formula, symmetry, system, theory, remark, result
GaLi₂ScSe₄, "I4̄, no. 82", -, vdW-DF3-opt1, without LO-TO splitting, highest Γ-point phonon frequency 339 cm-1
Cs2ScInI4Br2, P-1, -, DFT (LDA), -, ΔH_f -1.71 eV atom⁻¹
InOY₃, "Pm3̄m, no. 221", keeping the Y₃AlO lattice, DFT (LDA), -, average DOS within approximately ±0.2 eV of the Fermi level 0.472 states/eV per atom
CsS₂Sc, "P6₃/mmc, no. 194", P = 1.5 GPa, DFT-r2SCAN, -, length of lattice vector a 3.840 Å; length of lattice vector c 15.77 Å; calculated density 3.991 g/cm³; mean nearest-neighbour (NN) spacing 2.806 Å; minimum first-shell distance around S 2.613 Å; first-shell S bond distance (max.) 2.613 Å
ordered Na₀.₄K₀.₆Br, "C2/m, no. 12", -, DFT-PBEsol, -, calculated bandgap energy 4.13 eV
Mg3Ir2RhSi3, P-62m, -, PET-OMAD-S (machine-learned potential), -, VRH shear modulus G 68.85 GPa; VRH Young's modulus 179.9 GPa; second-order elastic constant C11 266.9 GPa; second-order elastic constant C12 144.5 GPa; second-order elastic constant C13 100.5 GPa; second-order elastic constant C33 199.4 GPa
Bi₂InO₄Sc₃, "Amm2, no. 38", -, SevenNet-0 (machine-learned potential), doubtful: the cell and its end members may not have kept one structure, "E_mix (ref. Sc₂BiO₂ and In₂BiO₂, both I4/mmm) -41.83 meV atom⁻¹"
half-Heusler GePtTi, "F4̄3m, no. 216", "under uniaxial strain of +1.5% in the [110] direction, other dimensions fixed", DFT-PBEsol, -, lowest zone-center optical phonon frequency (negative if imaginary) 189.9 cm-1; ε_∞ (isotropic average) 19.48; orientationally averaged refractive index in the long-wavelength limit 4.413